Computed values

PBEsol gives Fe<sub>4</sub>Mn<sub>3</sub>Ni (C2/m) a density of 8.467 g/cc, an average distance from each atom to its closest neighbor of 2.418 angstrom, a lattice constant a of 7.941 angstrom, a b-axis lattice constant of 5.522 angstrom, a unit-cell parameter c of 5.586 angstrom and a lattice angle β of the conventional cell of 134.3 degrees.
PBE gives S<sub>4</sub>SnW (Imma) a density of 5.008 g/cc, an average distance from each atom to its closest neighbor of 2.447 angstrom, a lattice constant a of 6.776 angstrom, a b-axis lattice constant of 7.777 angstrom, a unit-cell parameter c of 10.84 angstrom and an average distance from the W site to its 6 nearest neighbors of 2.421 angstrom.